## TiAu$_{4}$ (I4/m)
HSE06 results
calculated band gap: 0.00 eV

## Co4CuAgAl2 (Cmmm)
HSE06 results
calculated band gap: 0.00 eV